[RPBE//rev-vdW-DF2] reaction Cu(Me-amd)* + H* → Cu* + HMe-amd* on Al/Cu-terminated η2-CuAl(001) (axes b < c < a), HMe-amd: N,N'-dimethylacetamidine, Me-amd: N,N'-dimethylacetamidinate (remark: the saddle is only one stage's, and another may be higher; DFT didn't follow the whole path): E_act vs. separately adsorbed reactants = 1.42 eV
[r2SCAN+rVV10//rev-vdW-DF2] MoBr4* + Si* → MoBr3* + SiBr* on tetragonal MoSi2(112) (Si termination, precovered with 16.9 Si per nm²), in-plane cell area 1.24 nm² (remark: the same calculation in rev-vdW-DF2 missed its lab check on clean surfaces' barriers; the surface itself rearranges; the layer rearranges into a lower form than its reference; an adsorbed state may be short-lived; the layer has a lower arrangement that the search missed): E_act vs. separately adsorbed reactants = 0.31 eV
[rev-vdW-DF2] reaction Ni(acac)2* + H* → Ni(acac)* + Hacac* on Al/Ni-terminated NiAl(110) precovered with 11.0 H per nm², 1.64 nm² cell, Hacac: acetylacetone (enol), acac: acetylacetonate (remark: this method missed its lab check on clean surfaces' barriers; a lower path, on which other bonds change too, may exist; only an estimate, as no saddle converged): E_act vs. separately adsorbed reactants = 1.05 eV
[optB88-vdW//rev-vdW-DF2] reaction Ru(Me-amd)2(CO)2* + O* → Ru(Me-amd)(CO)2* + CH3NC(CH3)(O)NCH3* on Ru(10-15) precovered with 5.9 O per nm², 1.69 nm² cell, Me-amd: N,N'-dimethylacetamidinate (remark: the same calculation in rev-vdW-DF2 missed its lab check on clean surfaces' barriers; the layer rearranges into a higher form than its reference, and a lower one may exist; the search may have missed a lower arrangement of the layer; the path's real top is probably higher; only an estimate, as no saddle converged): E_act vs. separately adsorbed reactants = 1.42 eV
[RPBE//rev-vdW-DF2] SiH4* + F* → SiH3* + HF* over Mo(321) at an F precoverage of 10.8 per nm², in-plane cell area 1.11 nm² (remark: the layer rearranges into a higher form than its reference, and a lower one may exist; an adsorbed state may be short-lived; it may split as it lands): E_act vs. separately adsorbed reactants = 1.41 eV
[rev-vdW-DF2] reaction NiCl2* + Si* → NiCl* + SiCl* on Ni/Si-terminated NiSi(010) (axes b < a < c) (remark: this method missed its lab check; the barrier may be too low, as DFT didn't follow the whole path): E_act vs. separately adsorbed reactants = 0.34 eV
[rev-vdW-DF2] conversion of Al(N(CH3)2)2 and NiCl2 into Al(N(CH3)2)2Cl and NiCl (all adsorbed) on the aluminum-terminated (10-11) face of Ni2Al3 (remark: this method missed its lab check): E_act vs. separately adsorbed reactants = 0.57 eV
[r2SCAN+rVV10//rev-vdW-DF2] the reaction cyclo[CCCH2CHCCHCHCH]* + O* → cyclo[CCCHCHCCHCHCH]* + OH* on Rh(100) (remark: the same calculation in rev-vdW-DF2 missed its lab check): E_act vs. separately adsorbed reactants = 1.25 eV